| formula | system | method | C_Q(⁶⁹Ga) [MHz] | net spin within the atom's Voronoi cell [electrons] |
|---|---|---|---|---|
| gallium mononitride | defect pair of a Mn-for-Ga substitution and a Si-for-Ga substitution, charge 0, spin 5/2, about Cs symmetry, nucleus: Ga with 4 N at 1.90 to 2.03 Å, 3.17 Å from the atom with the most spin, mean of 2 alike | DD-PBE0 on HSE06 geometries | 17.0 | 0.008 |